crystal & case & functional & remark & harmonic frequency ω of the band's lowest-frequency mode [cm-1] & harmonic frequency ω of the band's highest-frequency mode [cm-1] \\
\hline
amorphous SiO2 with a surface OH density of 4.1 nm⁻² & band of the N-C stretch of CH3 bonded to N (mixed with the N-C stretch of CH2 bonded to C and N; C-C stretch of CH3 bonded to C; the 2nd highest in wavenumber of 3 such; 2 modes per cell) at the reacting site after the step O-H* + Hf(NEtMe)4 → O-Hf(NEtMe)3* + HNEtMe, 1.5 nm² cell & r²SCAN+rVV10 & such values missed their lab check in r2SCAN+rVV10; one small patch, and a learned potential made the glass; the product may have lower forms & 1125 & 1138 \\